Calculated properties

crystal	space group	case	theory	total energy with respect to the P1-ordered phase [meV atom⁻¹]
ScInSiGeO7	C2	C2 order with 100% unlike pairs	DFT-r2SCAN	0.747